Calculated properties

vacuum-separated HfO2 (001) slab containing 6 cation planes and constructed from the tetragonal structure (space group P42/nmc), indexed with a = 3.6 Å, b = 3.6 Å, c = 5.2 Å, no adsorbates by LDA on r²SCAN+rVV10 geometries (remark: not checked against measurements) -> γ_surf (mean of both faces) 1.7 J m-2, relative energy ΔE referenced to monoclinic P21/c bulk 576.9 meV per cation, energy of the uncleaved crystal above the bulk monoclinic phase (space group P21/c) 114.6 meV per cation, magnitude of the vacuum-level step across the film 0.00 eV